When a polar Pca2_1 Hf0.5Zr0.5O2(111) slab between the (0001) faces of two ruthenium electrodes shorted together (6 cation planes thick, ordered alloy, hcp Ru strained to fit the film, abrupt single-domain model, polarization counted from cubic fluorite, with Hf in place of all the outermost cations at its top interface) is calculated with PBEsol on r2SCAN+rVV10 geometries (remark: not checked against measurements; such voltages were far off in lab checks, mostly with the wrong sign), the V_built-in (top-electrode minus bottom-electrode electron barrier, zero electric displacement) is -0.08 V.
When the etch step (*O)Si(CH3)3 + HF(g) + NH3(g) → (*O)SiF(CH3)2 + CH4(g) + NH3(g) (HF replacing CH3, with NH3 as the proton's relay) on α-cristobalite SiO2(101) surface with 2.4 trimethylsiloxy groups/nm² and 2.4 OH/nm² (A = 1.63 nm² per surface cell) is calculated with r2SCAN+rVV10 (remark: a proton is already shared or passed in the adsorbed state), the ZPVE correction to the pre-reaction co-adsorption energy of both molecules is 0.18 eV.
When Rh migration by the vacancy mechanism in Mo3Si in Pm-3n (on Mo's site, paired with a vacancy of Mo, rich limits set by the pure elements or spontaneous vacancies, ignoring other compounds) is calculated with optB86b-vdW on r2SCAN geometries (remark: the same calculation in r2SCAN missed its lab check; an upper bound; diffusion in real samples may be far faster), the Q with thermal equilibrium vacancies (Mo-rich limit) is 4.20 eV and the Q with thermal equilibrium vacancies (Si-rich limit) is 3.79 eV.
We ran LAK on r2SCAN geometries on a Ga atom (bonded to 5 O; 3.44 Å from the defect) at an O vacancy holding one H (charge -1; as H on metal; the missing O was bonded to 1 In, 1 Ga and 2 Zn; nearest metals Zn at 1.9 Å, Zn at 2.0 Å, Ga at 2.0 Å, In at 2.2 Å and Zn at 2.8 Å) in a-In–Ga–Zn–O with cation ratio In:Ga:Zn = 1:3:6 (remark: such values missed their lab check; a learned potential made the glass; it may ionize in a larger cell; metals trap two of the electrons, and in HSE06 such forms are almost never as stable as charge +1) and found that its ⁷¹Ga NMR quadrupolar coupling parameter C_Q is -14.6 MHz.